DFT results

When substitutional C on the N site (C_N) in a sheet of BN (25% C-doped) is calculated with DFT-PBE, the EA is 5.15 eV.
When a (11-20)-oriented ZnPtAs2 surface (space group R3m, no. 160) (film 8.2 angstroms in thickness) is calculated with DFT-PBE, the average nearest-neighbor distance is 2.452 angstrom, the z_max − z_min of the slab's atomic positions is 7.022 angstrom and the minimum interatomic distance is 2.380 angstrom.
When a 2D form of Cu2ReBr6 (space group R-3, no. 148) (2-layer-thick film) is calculated with rev-vdW-DF2, the net spin moment is 0.33 μB/atom.
When HfZrNb3CN4 (space group Imm2) is calculated with SevenNet-0 (machine-learned potential) (remark: doubtful: the cell and its end members may not have kept one structure), the excess enthalpy over a mechanical mixture of Immm Zr2Nb3CN4 and Immm Hf2Nb3CN4 is -0.814 meV atom⁻¹.
When a film, in (0001) orientation, of Ti (with a thickness of about 12 Å) is calculated with DFT-PBEsol, the density of states within about 0.2 eV of the Fermi energy is 1.415 states/eV per atom.
When Si substituting for Ga in InGaAlBSb4 (space group Cm) (1 in 4) is calculated with DFT-r2SCAN, the density of states within about 0.4 eV of the Fermi energy is 0.117 states/eV per atom.
We ran DFT (LDA) on a (110)-oriented LaAlGe surface (space group I41md, no. 109) (film 7.6 angstroms in thickness) and found that its density of states within about 0.2 eV of the Fermi energy is 0.504 states/eV per atom.
We ran DFT-HSE06 on MgHgZn2S4 (space group P3m1, no. 156) and found that its theoretical maximum bandgap in the neighbourhood of the Fermi energy is 1.972 eV and its theoretical E_LUMO − E_HOMO is 1.972 eV.
We ran PW91 on a (111)-oriented face-centered cubic Pt surface (film 11.5 angstroms in thickness) and found that its density of states within about 0.2 eV of the Fermi energy is 2.062 states/eV per atom.
We ran PBE+D3(BJ) on a 2D form of NbWS2Se2 (space group Pm, no. 6) (1-layer) and found that its enthalpy of formation is -0.77 eV/atom.
We ran DFT-PBEsol on a neutral Ni vacancy (V_Ni) in L10 NiFe (space group P4/mmm, no. 123) (32 atoms per supercell) and found that its density of states within about 0.4 eV of the Fermi energy is 0.904 states/eV per atom, its spin polarisation in the vicinity of the Fermi level is -24.92 %, its net spin magnetic moment per cell is 50.29 μB and its largest local spin magnetic moment μ_spin is 2.578 μB.
When neutral interstitial H (H_i) in rutile IrO2 (24-site supercell, μ_Ir at the Ir-rich limit) is calculated with DFT-PBE (remark: doubtful: it includes the strain energy of another functional's geometry), the energy of formation is 0.29 eV.
When CaMgSi2O6 (space group R-3, no. 148) is calculated with DFT-HSE06, the theoretical E_g is 7.03 eV.
When a (100)-oriented YFe2Si2 surface (space group I4/mmm, no. 139) (film 9.8 angstroms in thickness) is calculated with DFT-PBEsol (remark: doubtful), the work function is 4.43 eV.
We ran DFT-PBEsol on substitutional C on the P site (C_P) in Al4PAs3 (space group Pmm2, no. 25) (-2.4% biaxial strain in the (001) plane, 1/4 doping) and found that its energy of substitution is 2.07 eV.
When neutral antisite Zn on the Pd sublattice (Zn_Pd) (site 1 of 2) in Pd6ZnHg (space group P-6m2, no. 187) (24 atoms per supercell) is calculated with DFT (LDA) (remark: doubtful), the density of states within about 0.4 eV of the Fermi energy is 0.701 states/eV per atom.
We ran DFT-PBEsol on a neutral Si vacancy (site 3 of 3) in open-framework Si (Si24) (space group Cmcm) (36-atom cell, from the pure elements) (remark: doubtful: it includes the strain energy of another functional's geometry) and found that its energy of formation is 3.50 eV.
When a (100)-oriented Ga2Al3P2As3 surface (space group Imm2, no. 44) (film 8.0 angstroms in thickness) is calculated with PET-OMat-S (machine-learned potential), the surface energy per unit area is 0.71 J m-2.
When WMoO4 (space group Cm, no. 8) is calculated with r2SCAN+D3(BJ), the m_h* (harmonic average over directions) is 0.491 m_0, the VRH shear modulus G is 64.28 GPa, the Young's modulus (Voigt–Reuss–Hill average) is 161.8 GPa and the Poisson's ratio ν_H in the Hill approximation is 0.258.
We ran r2SCAN+D3(BJ) on ZrMo2O8 (space group P-3m1, no. 164) and found that its enthalpy of formation is -2.57 eV/atom.
We ran DFT-PBE on MgZn2-type KAu2 and found that its density of states within about 0.4 eV of the Fermi energy is 0.251 states/eV per atom.
We ran DFT-PBE on a (010)-oriented In2GaAlN4 surface (space group Cm, no. 8) (film 5.0 angstroms in thickness) and found that its EA is 4.58 eV.
When ScTiB4 (space group Immm, no. 71) is calculated with revPBE (remark: doubtful: it includes the strain energy of another functional's geometry), the enthalpy of formation is -0.92 eV/atom.
When substitutional N on the O site (N_O) (site 6 of 8) in MgZnO2 (space group Pm, no. 6) (6.25% N-doped) is calculated with DFT-PBE, the net spin magnetic moment per cell is 0.998 μB.